First-principles data

With r2SCAN, we obtain for ordered CdS0.75Te0.25 (space group P3m1) a volume per atom of 27.7 Å^3/atom.